Calculated properties

## triclinic BeCa16La7O48Sb8 (P1, #1)
r2SCANh results
calculated VBM–CBM gap: 1.37 eV

## rhombohedral Cl4I2LaY (R32, #155)
HSE results
calculated VBM–CBM gap: 4.69 eV

## monoclinic Ag16Cd7I2Mn2S6Sn7Te24 (Cm, #8)
r2SCAN+rVV10 results
calculated VBM–CBM gap: 0.21 eV

## Zn4GeTe5 (Imm2)
HSE results
calculated VBM–CBM gap: 1.66 eV

## monoclinic Al2Ge2SrTe3Y2 (Cm, #8)
r2SCAN+rVV10 results
calculated VBM–CBM gap: 0.13 eV

## hexagonal HfTi12 (P63/m, #176)
r²SCAN results
calculated VBM–CBM gap: 0.00 eV

## rhombohedral Ba4H17Y3 (R-3, #148)
HSE results
calculated VBM–CBM gap: 3.89 eV

## trigonal Ba3Ir2O9 (P-3m1, #164)
HSE results
calculated VBM–CBM gap: 2.00 eV

## Tl3InZr2O10 (Pmc21)
HSE results
calculated VBM–CBM gap: 1.70 eV

## hexagonal AlO2Ti4 (P63/mmc, #194)
r²SCAN results
calculated VBM–CBM gap: 0.00 eV

## orthorhombic Ge2LaO7Y (Imma, #74)
G0W0 with spin-orbit coupling results
calculated VBM–CBM gap: 5.09 eV

## rhombohedral CsNdSe2 (R-3m, #166)
DD-r2SCANH results
remark: 4f levels left out
calculated VBM–CBM gap: 3.17 eV

## CaTh4(AsO4)6 (P1)
DD-RSH-CAM with spin-orbit coupling results
calculated VBM–CBM gap: 8.19 eV

## tetragonal BaBiO6ScSr (I-4, #82)
r²SCAN results
calculated VBM–CBM gap: 2.44 eV

## orthorhombic AlInMgS4 (Pnma, #62)
HSE results
calculated VBM–CBM gap: 3.15 eV

## Fe2(TeO3)3 (P63/m)
HSE results
calculated VBM–CBM gap: 3.84 eV